Calculated properties

HSE06 hybrid DFT run on Ag2CdGeS2Se2 in Fmm2 finished: cell length a = 8.041 Å, lattice constant b = 8.254 Å, length of lattice vector c = 12.00 Å, D_calc = 5.195 g/cm3, average distance from each atom to its closest neighbor = 2.393 Å
GGA-PBEsol run on auricupride (AuCu3) finished: cell length a = 3.731 Å, D_calc = 12.39 g/cm3, average distance from each atom to its closest neighbor = 2.638 Å [lab value: a = 3.75 Å (L1_2)]
r2SCAN meta-GGA run on Ru2RhAl4 in R-3m finished: cell length a = 4.200 Å, length of lattice vector c = 20.14 Å, D_calc = 6.686 g/cm3, average distance from each atom to its closest neighbor = 2.507 Å
r2SCAN+D3(BJ) run on WMoSSe2Te in P3m1, (0001) in-plane biaxial strain of +2% finished: cell length a = 3.387 Å, length of lattice vector c = 26.05 Å, D_calc = 7.663 g/cm3, average distance from each atom to its closest neighbor = 2.563 Å, shortest Se–X distance (X in the first shell) = 2.545 Å, longest Se–X distance (X = first-shell neighbor) = 2.549 Å